{"compound": "PdTiMoS6", "space_group": "Cm, No. 8", "method": "optB88-vdW", "average DOS within approximately ±0.4 eV of the Fermi level [states/eV per atom]": 0.240}
{"compound": "Hf2Si3C5", "space_group": "P3m1, No. 156", "system": "Zr(Hf) (site 1 of 2), 1 out of 8", "method": "r2SCAN meta-GGA", "lattice constant a [Å]": 3.269, "c-axis length [Å]": 13.56, "average of the 4 shortest interatomic distances from the doping site [Å]": 2.120, "volume change per atom [%]": 0.202}